Computed values

Crystal	System	Theory	Remark	Solution energy with respect to elemental bulk Rh [eV]
an extra Rh atom in amorphous Ta50Si20N30	relaxed from the largest voids, mean over sites	RPBE on r2SCAN geometries	not checked against measurements; a learned potential made the glass; the glass settled further at some sites	-0.68